sublimation 1/2 Ga2(C12H27O4Si)2(Me)4(s) → GaC14H33O4Si(g) (C12H27O4Si has SMILES CC(C)(C)O[Si]([O-])(OC(C)(C)C)OC(C)(C)C), molecular crystal, space group Pnn2, 2 formula units per primitive cell, hypothetical packing copied from the Al analogue / r2SCAN+rVV10//rev-vdW-DF2 (remark: the same calculation in rev-vdW-DF2 missed its lab check on differences between like compounds) / sublimation energy at 0 K without ZPE: 160.1 kJ/mol / Δ_subH at 298 K (approximated by static Δ_subE − 2RT): 155.1 kJ/mol
solid Mn(C9H9S)(CO)3, molecular crystal, space group P21/m, 2 formula units per primitive cell / PBE0-D4//rev-vdW-DF2 (remark: the same calculation in rev-vdW-DF2 missed its lab check on differences between like compounds) / sublimation energy at 0 K without ZPE: 98.6 kJ/mol / latent heat of sublimation at 298 K: 93.3 kJ/mol / DFT-D4 dispersion term in the electronic sublimation energy: 104.6 kJ/mol
the sublimation 1/2 Al2(C7H16NO)2(tBu)4(s) → AlC15H34NO(g) (C7H16NO has SMILES CC(C)(C)NCCC[O-]), molecular crystal, space group C2/c, 4 formula units per primitive cell, hypothetical packing copied from the Ga analogue, an ordered model of a disordered crystal / rev-vdW-DF2 (remark: this method missed its lab check on differences between like compounds; this functional's sublimation energies depend on the pseudopotentials) / sublimation energy at 0 K without ZPE: 129.6 kJ/mol / Δ_subH at 298 K (approximated by static Δ_subE − 2RT): 124.7 kJ/mol
solid Fe(C10H16NO2)(hmds) (C10H16NO2 has SMILES CC([O-])=CC(C)=NCC1CCCO1), molecular solid, space group: P21/c, formula units per primitive cell: 4 / r2SCAN+rVV10//rev-vdW-DF2 (remark: the same calculation in rev-vdW-DF2 missed its lab check on differences between like compounds) / sublimation energy at 0 K without ZPE: 147.5 kJ/mol / Δ_subH at 298 K (approximated by static Δ_subE − 2RT): 142.6 kJ/mol
sublimation 1/2 Ga2(C12H26N2O2)2(Me)2(s) → GaC13H29N2O2(g) (C12H26N2O2 has SMILES CN(C)CCN(CC(C)(C)[O-])CC(C)(C)[O-]), molecular solid, P21/c, 2 f.u. per primitive cell, assumed isostructural with the aluminum analogue / rev-vdW-DF2 (remark: this method missed its lab check on differences between like compounds; this functional's sublimation energies depend on the pseudopotentials) / sublimation energy at 0 K without ZPE: 148.0 kJ/mol / Δ_subH at 298 K (approximated by static Δ_subE − 2RT): 143.0 kJ/mol
solid Pb(C4H10NS)2 (SMILES of C4H10NS: CN(C)CC[S-]), molecular crystal, space group P212121, 4 formula units per primitive cell, an ordered model of a disordered crystal / r2SCAN+rVV10//rev-vdW-DF2 (remark: the same calculation in rev-vdW-DF2 missed its lab check on differences between like compounds) / sublimation energy at 0 K without ZPE: 133.3 kJ/mol / latent heat of sublimation at 298 K: 129.7 kJ/mol
solid Sr(hmds)2(tmeda), molecular solid, space group: C2/c, formula units per primitive cell: 2 / r2SCAN+rVV10//rev-vdW-DF2 (remark: the same calculation in rev-vdW-DF2 missed its lab check on differences between like compounds) / sublimation energy at 0 K without ZPE: 162.7 kJ/mol / Δ_subH at 298 K (approximated by static Δ_subE − 2RT): 157.7 kJ/mol
solid Er(C11H24N3)(C5H5)2 (C11H24N3 has SMILES CC(C)[N-]C(=NC(C)(C)C)NC(C)C), molecular crystal, space group 61 (Pbca), unit cell of 8 formula units / r2SCAN+rVV10//rev-vdW-DF2 (remark: the same calculation in rev-vdW-DF2 missed its lab check on differences between like compounds) / sublimation energy at 0 K without ZPE: 143.1 kJ/mol / Δ_subH at 298 K (approximated by static Δ_subE − 2RT): 138.2 kJ/mol
solid Lu(C9H15O2)3(phen) (C9H15O2 has SMILES CC(C)C(=O)C=C([O-])C(C)C), molecular solid, P21/c, 4 f.u. per primitive cell, assumed isostructural with the dysprosium analogue / rev-vdW-DF2 (remark: this method missed its lab check on differences between like compounds; this functional's sublimation energies depend on the pseudopotentials) / sublimation energy at 0 K without ZPE: 197.7 kJ/mol / Δ_subH at 298 K (approximated by static Δ_subE − 2RT): 192.8 kJ/mol / cohesive energy of the crystal relative to unrelaxed molecules: 223.1 kJ/mol / monomer relaxation energy E(optimized) − E(crystal geometry): -25.4 kJ/mol
solid Ta(iPr-amd)(C5Me5)(NtBu), molecular crystal, space group P212121, 4 formula units per primitive cell / PBE0-D4//rev-vdW-DF2 (remark: the same calculation in rev-vdW-DF2 missed its lab check on differences between like compounds) / sublimation energy at 0 K without ZPE: 105.7 kJ/mol / Δ_subH at 298 K (approximated by static Δ_subE − 2RT): 100.7 kJ/mol / DFT-D4 dispersion term in the electronic sublimation energy: 124.6 kJ/mol
the sublimation 1/2 Ti2(iPr-amd)2Cl6(s) → TiC8Cl3H17N2(g), molecular crystal, space group P21/c, 2 formula units per primitive cell / r2SCAN+rVV10//rev-vdW-DF2 (remark: the same calculation in rev-vdW-DF2 missed its lab check on differences between like compounds) / sublimation energy at 0 K without ZPE: 125.9 kJ/mol / latent heat of sublimation at 298 K: 121.8 kJ/mol
solid Er(bipy)(C6H9O2)3 (C6H9O2 has SMILES CCC(=O)C=C(C)[O-]), molecular crystal, space group P21/c, 4 formula units per primitive cell / rev-vdW-DF2 (remark: this method missed its lab check on differences between like compounds; this functional's sublimation energies depend on the pseudopotentials) / sublimation energy at 0 K without ZPE: 212.7 kJ/mol / Δ_subH at 298 K (approximated by static Δ_subE − 2RT): 207.7 kJ/mol / cohesive energy of the crystal relative to unrelaxed molecules: 229.7 kJ/mol / monomer relaxation energy E(optimized) − E(crystal geometry): -17.0 kJ/mol
solid Al(hfac)(Me)2, molecular crystal, SG I41/a, 8 f.u./primitive cell, hypothetical packing from the In analog, disordered structure modeled as ordered / PBE0-D4//rev-vdW-DF2 (remark: the same calculation in rev-vdW-DF2 missed its lab check on differences between like compounds) / sublimation energy at 0 K without ZPE: 55.2 kJ/mol / Δ_subH at 298 K (approximated by static Δ_subE − 2RT): 50.3 kJ/mol / DFT-D4 dispersion term in the electronic sublimation energy: 67.8 kJ/mol
solid Al(C13H30N3S)(Me)2 (C13H30N3S has SMILES CC(C)(C)N=S(C)(=NC(C)(C)C)[N-]C(C)(C)C), molecular crystal, space group P21/c, 8 formula units per primitive cell, an ordered model of a disordered crystal / PBE0-D4//rev-vdW-DF2 (remark: the same calculation in rev-vdW-DF2 missed its lab check on differences between like compounds) / sublimation energy at 0 K without ZPE: 94.7 kJ/mol / Δ_subH at 298 K (approximated by static Δ_subE − 2RT): 89.7 kJ/mol / DFT-D4 dispersion term in the electronic sublimation energy: 103.2 kJ/mol
solid B3N9Cl6 (SMILES N#[N+]N1[B-](Cl)(Cl)N([N+]#N)[B-](Cl)(Cl)N([N+]#N)[B-]1(Cl)Cl), molecular solid, space group: P21/c, formula units per primitive cell: 4 / PBE0-D4//rev-vdW-DF2 (remark: the same calculation in rev-vdW-DF2 missed its lab check on differences between like compounds) / sublimation energy at 0 K without ZPE: 95.2 kJ/mol / latent heat of sublimation at 298 K: 90.3 kJ/mol / DFT-D4 dispersion term in the electronic sublimation energy: 104.4 kJ/mol
sublimation 1/2 Zr2(C6H15NSi)2(NMe2)4(s) → ZrC10H27N3Si(g) (C6H15NSi has SMILES CC[Si]([N-2])(CC)CC), molecular solid, P21/c, 2 f.u. per primitive cell, assumed isostructural with the titanium analogue / PBE0-D4//rev-vdW-DF2 (remark: the same calculation in rev-vdW-DF2 missed its lab check on differences between like compounds) / sublimation energy at 0 K without ZPE: 303.1 kJ/mol / latent heat of sublimation at 298 K: 300.7 kJ/mol
solid C6H18Cl2NSbSi2 (SMILES C[Si](C)(C)[N]([Sb]([Cl])[Cl])[Si](C)(C)C), molecular crystal, space group P32, 9 formula units per primitive cell / rev-vdW-DF2 (remark: this method missed its lab check on differences between like compounds; this functional's sublimation energies depend on the pseudopotentials) / sublimation energy at 0 K without ZPE: 106.7 kJ/mol / Δ_subH at 298 K (approximated by static Δ_subE − 2RT): 101.7 kJ/mol / cohesive energy of the crystal relative to unrelaxed molecules: 111.5 kJ/mol / monomer relaxation energy E(optimized) − E(crystal geometry): -4.8 kJ/mol
solid Gd(C5HMe4)3 (C5HMe4 has SMILES Cc1c(C)c(C)[cH-]c1C), molecular solid, R-3, 2 f.u. per primitive cell, assumed isostructural with the yttrium analogue / rev-vdW-DF2 (remark: this method missed its lab check on differences between like compounds; this functional's sublimation energies depend on the pseudopotentials) / sublimation energy at 0 K without ZPE: 153.2 kJ/mol / latent heat of sublimation at 298 K: 149.0 kJ/mol / cohesive energy of the crystal relative to unrelaxed molecules: 157.5 kJ/mol / monomer relaxation energy E(optimized) − E(crystal geometry): -4.2 kJ/mol
solid Fe(C8H7F3NOS)2 (C8H7F3NOS has SMILES Cc1nc(C=C([O-])C(F)(F)F)sc1C), molecular solid, space group: C2/c, formula units per primitive cell: 4 / PBE0-D4//rev-vdW-DF2 (remark: the same calculation in rev-vdW-DF2 missed its lab check on differences between like compounds) / sublimation energy at 0 K without ZPE: 151.8 kJ/mol / latent heat of sublimation at 298 K: 146.8 kJ/mol / DFT-D4 dispersion term in the electronic sublimation energy: 164.2 kJ/mol
solid C4HF10Sb (SMILES FC(F)(F)[C](F)(F)[SbH][C](F)(F)C(F)(F)F), molecular crystal in P21/c with Z = 4 in the primitive cell, ordered approximant of a disordered structure / PBE0-D4//rev-vdW-DF2 (remark: the same calculation in rev-vdW-DF2 missed its lab check on differences between like compounds) / sublimation energy at 0 K without ZPE: 56.6 kJ/mol / latent heat of sublimation at 298 K: 51.9 kJ/mol / DFT-D4 dispersion term in the electronic sublimation energy: 60.6 kJ/mol
sublimation 1/2 Zn2(C7H14NS2)4(s) → ZnC14H28N2S4(g) (C7H14NS2 has SMILES CCCCN(CC)C(=S)[S-]), molecular crystal, space group Pbca, 4 formula units per primitive cell, an ordered model of a disordered crystal / r2SCAN+rVV10//rev-vdW-DF2 (remark: the same calculation in rev-vdW-DF2 missed its lab check on differences between like compounds) / sublimation energy at 0 K without ZPE: 178.2 kJ/mol / Δ_subH at 298 K (approximated by static Δ_subE − 2RT): 173.3 kJ/mol
solid Os(C5H4Br)(C5H5) (C5H4Br has SMILES Brc1ccc[cH-]1), molecular solid, P21/m, 2 f.u. per primitive cell, assumed isostructural with the ruthenium analogue / PBE0-D4//rev-vdW-DF2 (remark: the same calculation in rev-vdW-DF2 missed its lab check on differences between like compounds) / sublimation energy at 0 K without ZPE: 95.3 kJ/mol / latent heat of sublimation at 298 K: 89.9 kJ/mol / DFT-D4 dispersion term in the electronic sublimation energy: 102.9 kJ/mol
BiF5(s) → BiF5(g), chain structure, space group I4/m, 1 formula unit per primitive cell / r2SCAN+rVV10//rev-vdW-DF2 (remark: the same calculation in rev-vdW-DF2 missed its lab check on differences between like compounds; the crystal's bond lengths may be wrong, to judge by measurements) / sublimation energy at 0 K without ZPE: 124.4 kJ/mol / latent heat of sublimation at 298 K: 119.6 kJ/mol
sublimation Sr2(iPr-guan)4(s) → Sr2(iPr-guan)4(g), molecular solid, space group: P-1, formula units per primitive cell: 2 / r2SCAN-D4//rev-vdW-DF2 (remark: the same calculation in rev-vdW-DF2 missed its lab check on differences between like compounds) / sublimation energy at 0 K without ZPE: 168.1 kJ/mol / Δ_subH at 298 K (approximated by static Δ_subE − 2RT): 163.2 kJ/mol / DFT-D4 dispersion term in the electronic sublimation energy: 129.4 kJ/mol